At the HSE06-D3(BJ)//r2SCAN+rVV10 level, the reaction CH3* + H* → CH4(g) (recombinative desorption) at an atom of a step's edge and the lower terrace's nearest (Si-CH3 and C-H) on otherwise hydrogen-terminated 4H-SiC(0001̄) surface with steps one bilayer high (2.62 nm² surface cell) (remark: r2SCAN+rVV10 missed its lab check on barriers; a state with two lone dangling bonds may have a lower, spin-polarized form) shows an activation energy of 3.30 eV, a reverse activation energy from the adsorbed products of 0.11 eV and a max(E_j − E_i) over all states i and later states j of the reaction path, including the desorbed state of 3.44 eV.
According to r2SCAN-D4/SMD//B3LYP-D4, the breaking of the Si–O bond by aqueous HF in a Si(NH₂)₃-OSiH₃ cluster representing silicon oxynitride (3 additional explicit H₂O, etchant at 1 mol L⁻¹, associative reaction path) (remark: this method missed its lab check) has a relative Gibbs energy of intermediate 3 (adduct, 25 °C, separated reactants = 0) of -71.7 kJ mol⁻¹, a G(TS4) − G(separated reactants) for Si-O cleavage at 25 °C of -7.6 kJ mol⁻¹ and a ΔG(separated reactants → product complex) at 25 °C of -77.6 kJ mol⁻¹.